Simulation summary

P63/mmc Ta2GaC(0001) on Fm-3m TaN(100), fit 2 by r²SCAN+rVV10 -> work of separation 3.67 J/m², shortest distance across 2.17 Å, contact potential 1.93 eV
NbAu₂(101̄0) on CaO(100), fit 2 by r²SCAN+rVV10 -> shortest distance across 2.14 Å, interface dipole 2.99 eV
(101) orthorhombic FeWB surface [Pnma] by DFT-r2SCAN -> work function 4.53 eV
cubic ordered Sn₀.₁₂₅Ge₀.₈₇₅ [P4̄3m] by DFT-r2SCAN -> density 5.35 g/cm³, energy above competing phases 35 meV/atom, cohesive energy 3.77 eV/atom, states at Fermi level 0.01 per eV per atom
P-6m2 WN(10-10) on Cc Cu2SiS3(010) by r²SCAN+rVV10 -> shortest distance across 1.80 Å, interface dipole -0.171 eV
TiRu(110) on a Cu₂MgSiSe₄(010) substrate by r²SCAN+rVV10 with HSE06 band edges (remark: this method failed a lab check: a barrier's change between two metals on one substrate) -> electron barrier 1.24 eV, hole barrier 0.873 eV
SrSb₂O₆(101̄1) on MgF₂(101), fit 2 by r²SCAN+rVV10 with HSE06 band edges -> valence offset (film less substrate) 1.64 eV, conduction offset (film less substrate) -3.14 eV
Pt₆Si₅(001) on B₆As(011̄2) by r²SCAN+rVV10 -> shortest distance across 1.93 Å, interface dipole 0.168 eV